Simulation summary

HfCe3K4S8 [No. 166] | r2SCAN+rVV10 | Vzz at the Hf nucleus -2.72 ×10²¹ V/m² | Hf quadrupolar asymmetry parameter ηQ 0.01 | magnitude of CQ(Hf) 222 MHz | highest-frequency Hf NQR line 47.5 MHz
Zn4AuRh [No. 71] | r2SCAN | Vzz at the Au nucleus -27.7 ×10²¹ V/m² | Au quadrupolar asymmetry parameter ηQ 0.25 | magnitude of CQ(Au) 366 MHz | highest-frequency Au NQR line 185 MHz
Zn7MgSe8 [No. 216], Mn_Mg defect, growth conditions most conducive to defect formation | r2SCAN with HSE06 band edges | energy of formation for net charge +2 with the electron chemical potential at the VBM 0.36 eV | energy of formation for net charge +1 with the electron chemical potential at the VBM 0.05 eV | energy of formation for net charge 0 with the electron chemical potential at the VBM 0.00 eV
In2AuNb [No. 123] | r2SCAN | magnitude of CQ(Au) 311 MHz | highest-frequency Au NQR line 155 MHz
Ir2NiMo [No. 59], 193Ir Mössbauer parameters | r2SCAN | quadrupole splitting ΔEQ of Ir -1.38 mm/s | Vzz at the Ir nucleus -8.51 ×10²¹ V/m² | Ir quadrupolar asymmetry parameter ηQ 0.56
Cd5OS4 [No. 119] | r2SCAN + spin-orbit coupling (remark: The undoped crystal's own electrons and holes change the coefficient by 10 μV/K or more up to 10¹⁸ per cm³ at 900 K, and the second set's often at heavier doping and lower temperature too. Those values hang on the gap, and on giving electrons and holes the same relaxation time. r2SCAN usually makes a gap too narrow. HSE06 gives these bands a gap of 1.73 eV) | conductivity-to-relaxation-time ratio (undoped, a direction, 600 K) 0.00011 ×10¹⁸ per Ω m s | undoped electrical conductivity over relaxation time along the c axis at 600 K 0.00011 ×10¹⁸ per Ω m s
ScCo5 [P6/mmm] | r2SCAN | spin polarization P at the Fermi energy -57 %
manganese thiophosphate [No. 148] | r2SCAN + spin-orbit coupling | Mn orbital moment for magnetization along the c axis 0.004 μ_B | μ_orb of Mn (spins ∥ a) 0.006 μ_B
AmLiRb2Cl6 [No. 225] | r2SCAN+rVV10 | μ_Am 5.70 μ_B
Hg3KRb4F12 [No. 229] | r2SCAN | Vzz at the Hg nucleus -13.3 ×10²¹ V/m²
Sn2Be2AsP3 [No. 5], conduction-band electrons | HSE06 + spin-orbit coupling | maximum PF/τ at 300 K with a Seebeck coefficient of at least 100 μV/K in magnitude 7.9 ×10¹⁰ W/(m K² s) | maximum PF/τ at 600 K with a Seebeck coefficient of at least 100 μV/K in magnitude 26 ×10¹⁰ W/(m K² s)
NiRuIr2 [Pmmm] | r2SCAN | Vzz at the Ru nucleus -0.43 ×10²¹ V/m² | Ru quadrupolar asymmetry parameter ηQ 0.46
AuCs2Br7 [No. 139] | r2SCAN+rVV10 | Vzz at the Au nucleus 4.98 ×10²¹ V/m² | Au quadrupolar asymmetry parameter ηQ 0.00
Cu3NbS4(110) (P-43m) deposited on LaFeO3(100) (Pnma) | r2SCAN+rVV10 | work of separation 1.03 J m-2 | dipole potential step across the interface 2.15 eV
a-Ba0.7Sc0.3O1.15/GaAs gate stack | r2SCAN with hybrid band edges (remark: a learned potential made the glass; this method failed its lab check) | conduction band offset (CBO, Ba0.7Sc0.3O1.15 relative to GaAs) 1.548 eV
Co2SbTe [P-6m2] | r2SCAN + spin-orbit coupling | MCA constant 0.40 MJ/m³ | magnetic anisotropy energy (MAE) 0.090 meV per magnetic atom | anisotropy field 2.3 T | dimensionless magnetic hardness (κ) 1.64 | theoretical maximum energy product 37 kJ/m³